Calculated properties

## P63/mmc Re(10-10) on I41/amd NbBO4(110)
r2SCAN+rVV10 results
remark: this method failed a lab check: work of separation
work of separation: 2.18 J/m^2

## InAlN (In fraction 0.25)/In0.0625Al0.4375Ga0.5N heterojunction on a (0001) GaN substrate
HSE06 + spin-orbit coupling results
computed band gap Eg of In0.0625Al0.4375Ga0.5N: 3.83 eV

## TaSb2(20-1)/hexagonal BN(0001) junction
r2SCAN+rVV10 results
minimum distance across the interface d_min: 3.64 Å
interfacial dipole shift: 0.394 eV

## BaSi/Si(111) interface
r2SCAN with HSE06 band edges results
Schottky barrier Φn: 0.545 eV
Schottky barrier Φp: 0.574 eV

## MoP(0001)/Ge4As2Te7(0001) junction
r2SCAN+rVV10 results
minimum distance across the interface d_min: 2.45 Å
interfacial dipole shift: -0.239 eV

## Ge(100)/BaZrO3(100) junction
r2SCAN+rVV10 results
work of separation: 1.62 J/m^2
minimum distance across the interface d_min: 1.96 Å
interfacial dipole shift: 3.51 eV

## Sc3AlO6 (space group R-3)
DFT (r2SCAN) results
ε_misfit on 4H-SiC(0001) (best simple lattice match): 11.9 %

## Pm-3n Nb3Ge(111) on Pmn21 Cu2CdSiS4(010)
r2SCAN+rVV10 with HSE06 band edges results
remark: this method failed a lab check: a barrier's change between two metals on one substrate
Schottky barrier Φn: 1.08 eV
Schottky barrier Φp: 1.27 eV

## PaAu3 (space group Fm-3m), (110) surface
DFT (r2SCAN) results
specific surface energy: 1.07 J/m^2

## Ag2SiO3 (space group P212121)
DFT (r2SCAN) results
computed bandgap energy: 1.01 eV

## AlY4N3 (space group P63/mmc, hexagonal), (21-30) face
DFT (r2SCAN) results
specific surface energy: 1.43 J/m^2

## Ge/Si0.375Ge0.5Sn0.125 heterojunction on a (001) Ge substrate
HSE06 + spin-orbit coupling results
conduction band offset Ec(Si0.375Ge0.5Sn0.125) − Ec(Ge): -0.0137 eV
valence band offset Ev(Ge) − Ev(Si0.375Ge0.5Sn0.125): 0.105 eV
computed band gap Eg of Ge: 0.716 eV
computed band gap Eg of Si0.375Ge0.5Sn0.125: 0.807 eV

## R-3m Bi2Te2Se(0001) on P41212 TeO2(110)
r2SCAN+rVV10 results
work of separation: 0.176 J/m^2
minimum distance across the interface d_min: 3.47 Å
interfacial dipole shift: -0.127 eV

## Pb2Sc4O (space group I4/mmm, tetragonal)
DFT (r2SCAN) results
first-stage gravimetric Al uptake capacity: 5.9 %

## PbTe(100)/RbCl(100) heterostructure
r2SCAN+rVV10 with HSE06 band edges results
valence band offset Ev(PbTe) − Ev(RbCl): 3.10 eV
conduction band offset Ec(PbTe) − Ec(RbCl): -2.80 eV

## trigonal La2O3(0001)/SrF2(111) junction
r2SCAN+rVV10 results
work of separation: 1.40 J/m^2
minimum distance across the interface d_min: 2.43 Å
interfacial dipole shift: -0.451 eV

## TiY on an a-Al2O3 substrate
DFT (r2SCAN) results
remark: a learned potential made the glass; this method failed a lab check: effective work function on HfO₂
eWF: 3.43 eV

## amorphous Ge0.9Si0.1O1.22N0.52 on GaN
dielectric-dependent PBE0 results
remark: a learned potential made the glass
computed Eg of the dielectric: 4.81 eV

## AlN/GaN heterojunction on a (0001) Al0.6875Ga0.3125N substrate
HSE06 + spin-orbit coupling results
remark: this method failed a lab check: barrier for holes
valence band offset Ev(AlN) − Ev(GaN): -0.771 eV
experiment: the interface of AlN with GaN: valence band offset = 0.67 eV (GaN's edge is the higher, approximately corrected for piezoelectric fields, XPS)

## CaF2(111)/KAs(010) heterostructure
r2SCAN+rVV10 with HSE06 band edges results
valence band offset Ev(CaF2) − Ev(KAs): -6.98 eV
conduction band offset Ec(CaF2) − Ec(KAs): 1.16 eV

## FeCo3Ge (space group Cmcm)
DFT (r2SCAN) results
computed bandgap energy: 0.00 eV

## Sb(01-15)/YCuO2(10-10) junction
r2SCAN+rVV10 results
minimum distance across the interface d_min: 2.77 Å
interfacial dipole shift: 0.304 eV

## 1L-SnSe2 supported on Mg(0001)
r2SCAN+rVV10 with HSE06 band edges results
remark: the sheet didn't stay whole; this method failed a lab check: a barrier's change between two contacts, against spectra
Schottky barrier Φn: -0.278 eV
Schottky barrier Φp: 1.71 eV

## BaNiF6(11-20)/CuGaS2(101) heterostructure
r2SCAN+rVV10 with HSE06 band edges results
valence band offset Ev(BaNiF6) − Ev(CuGaS2): -2.88 eV
conduction band offset Ec(BaNiF6) − Ec(CuGaS2): -1.08 eV

## KYS2(0001)/CeO2(111) heterostructure
r2SCAN+rVV10 with HSE06 band edges results
valence band offset Ev(KYS2) − Ev(CeO2): 2.29 eV
conduction band offset Ec(KYS2) − Ec(CeO2): 2.06 eV

## AlSb/AlGaSb (Al fraction 0.4375) heterojunction on a (001) Al0.1875Ga0.8125Sb substrate
HSE06 + spin-orbit coupling results
conduction band offset Ec(Al0.4375Ga0.5625Sb) − Ec(AlSb): -0.0975 eV
valence band offset Ev(AlSb) − Ev(Al0.4375Ga0.5625Sb): -0.253 eV
computed band gap Eg of AlSb: 1.47 eV
computed band gap Eg of Al0.4375Ga0.5625Sb: 1.12 eV

## Hf3AlN(001)/orthorhombic SrZrO3(001) junction
r2SCAN+rVV10 results
remark: this method failed a lab check: work of separation
work of separation: 2.25 J/m^2

## LaSF(001)/SnTe(100) junction
r2SCAN+rVV10 results
work of separation: 0.366 J/m^2
minimum distance across the interface d_min: 3.02 Å
interfacial dipole shift: 0.307 eV

## Pnma SnS(100) on P6222 CrSi2(10-10)
r2SCAN+rVV10 results
minimum distance across the interface d_min: 2.34 Å

## cubic TaN(100)/Cu2GeSe3(010) junction
r2SCAN+rVV10 results
remark: this method failed a lab check: work of separation
work of separation: 1.52 J/m^2

## W2Mn3Si (space group P63/mmc)
DFT (r2SCAN) results
bulk modulus B: 253 GPa

## Pmc21 ScAlN2(100) [wurtzite (11-20)] on P63/mmc Na3As(10-10)
r2SCAN+rVV10 results
work of separation: 0.838 J/m^2
minimum distance across the interface d_min: 2.26 Å
interfacial dipole shift: 1.54 eV